First-principles data

Calculations on MgO:Be (rock salt, 2 Be_Mg in 16 f.u.) ((111) film in coherent epitaxy on NbN, one quasi-random atomic arrangement of symmetry P1) with r2SCAN+rVV10 (remark: not checked against measurements) yield a mean bond distance around Be of 1.607 angstrom, a smallest nearest-neighbor distance around Be of 1.575 angstrom, an effective co-ordination number of beryllium of 3, a maximum beryllium offset with respect to its site in the ideal structure of 0.98 angstrom, a mean bond distance around Mg of 2.138 angstrom and a smallest nearest-neighbor distance around Mg of 2.006 angstrom.
Calculations on the 180° domain wall on (31-40) in wurtzite BeO (an IDB* with a kink every 3½ cells, whose step moves those kinks, at +2% biaxial strain across the polar axis) with r2SCAN+rVV10 yield a ⟨d(Be)⟩ in the domain interior of 1.661 angstrom, a mean bond length of Be at the wall of 1.656 angstrom and a mean beryllium bond length at the transition state of the moving domain wall of 1.653 angstrom.
With r2SCAN+rVV10, we obtain for MgO:Be (rock salt, 2 Be_Mg in 16 f.u.) (disorder represented by one quasirandom cell (P1), (111) film with both in-plane strains at +1%) (remark: not checked against measurements) a mean bond distance around Be of 1.622 angstrom, a smallest nearest-neighbor distance around Be of 1.590 angstrom, an effective co-ordination number of beryllium of 3, a maximum beryllium offset with respect to its site in the ideal structure of 0.82 angstrom, a mean bond distance around Mg of 2.093 angstrom and a smallest nearest-neighbor distance around Mg of 1.992 angstrom.